hexagonal lanthanum(III) oxide, point defect Cu_La, charge-state-specific ground-state geometry | DD-r2SCAN (remark: not checked against measurements) | defect relaxation volume for q = 0 -5.7 Å³ | dE_f/dε for biaxial strain in the (001) plane, tension positive, q = 0 -38 meV/% | strain derivative of the defect formation energy for uniaxial stress along [100] (tensile strain positive), charge state 0, minimum over defect orientations -35 meV/% | rate of change of the formation energy with uniaxial-stress tensile strain along [100], q = 0, highest value over orientations 9 meV/%
wurtzite AlN (space group P63mc), interstitial H next to interstitial N, in its lowest form at each charge | DFT-HSE06 (remark: not checked against measurements) | defect relaxation volume for q = 0 11.9 Å³ | dE_f/dε for biaxial strain in the (001) plane, tension positive, q = 0 -173 meV/% | strain derivative of the defect formation energy for uniaxial stress along [100] (tensile strain positive), charge state 0, minimum over defect orientations -87 meV/% | rate of change of the formation energy with uniaxial-stress tensile strain along [100], q = 0, highest value over orientations -17 meV/%
4H-SiC (space group P63mc), As on Si's site next to interstitial O, in its lowest form at each charge | DD-r2SCAN (remark: not checked against measurements) | V_rel (q = -1, E_F = VBM) 11.7 Å³ | charge-state -1 relaxation volume, Fermi level pinned to the conduction band edge 11.2 Å³ | slope of defect formation energy vs. (001) biaxial tensile strain, charge state -1, Fermi level at VBM -254 meV/% | strain derivative of the defect formation energy for uniaxial stress along [100] (tensile strain positive), charge state -1, E_F at the VBM, minimum over defect orientations -105 meV/% | max ∂E_form/∂ε for [100] uniaxial stress, tension positive, maximum taken over orientations, charge state q = -1, ε_F = VBM -93 meV/%
zirconium orthosilicate (space group I41/amd), point defect H_i, charge-state-specific ground-state geometry | DFT-r2SCAN (remark: not checked against measurements) | V_rel (q = -1, E_F = VBM) 2.9 Å³ | charge-state -1 relaxation volume, Fermi level pinned to the conduction band edge -1.6 Å³ | slope of defect formation energy vs. (001) biaxial tensile strain, charge state -1, Fermi level at VBM 25 meV/% | strain derivative of the defect formation energy for uniaxial stress along [100] (tensile strain positive), charge state -1, E_F at the VBM, minimum over defect orientations -10 meV/% | max ∂E_form/∂ε for [100] uniaxial stress, tension positive, maximum taken over orientations, charge state q = -1, ε_F = VBM 33 meV/%
cobalt monosilicide (space group P213), point defect Pd_Si | DFT-r2SCAN (remark: it's magnetic in only some functionals) | defect relaxation volume (216-site supercell) 8.2 Å³ | nearest defect atom–Co distance 2.49 Å | Bader charge of the Pd defect atom -0.51 e
titanium disilicide (space group Fddd), point defect Si_Ti, a < b < c | DFT-r2SCAN | defect relaxation volume (96-site supercell) 1.2 Å³ | net atomic charge of antisite Si from Bader analysis -0.06 e
disilicon dinitride oxide (space group Cmc21), V_Si–F_O pair, charge-state-specific ground-state geometry | DD-r2SCAN (remark: not checked against measurements) | V_rel (q = -1, E_F = VBM) 4.8 Å³ | charge-state -1 relaxation volume, Fermi level pinned to the conduction band edge -5.3 Å³
molybdenum (space group Im-3m), point defect V_Mo | DFT-r2SCAN (remark: the same calculation in PBEsol missed its lab check) | V_rel -6.0 Å³ | dE_f/dε for biaxial strain in the (110) plane, tension positive 113 meV/% | strain derivative of the defect formation energy under uniaxial tension along [100] 52 meV/%